First-principles data

Q: What does r²SCAN give for CoGa<sub>5</sub>Ni<sub>4</sub> in P4/mmm?
A: The average net Bader charge per Co atom is -0.32 e, the average net Bader charge per Ni atom is -0.34 e and the average net Bader charge per Ga atom is 0.34 e.

Q: What does r²SCAN give for Ta3Al2 in P4132?
A: The average net Bader charge per Ta atom is -0.07 e and the average net Bader charge per Al atom is 0.10 e.